- rutile SnO2 (P42/mnm), Ca on Sn's site, charge 0, spin 1, about C2v symmetry, nucleus: Sn with 6 O at 2.04 to 2.07 Å, 4.73 Å from the atom with the most spin, mean of 4 alike: r2SCAN on HSE06 geometries (remark: the isotropic part lacks core polarization) a$_{iso}$(¹¹⁹Sn) 14.7 MHz, axial component b of the tin-119 hyperfine tensor (A∥ = A$_{iso}$ + 2b) -0.35 MHz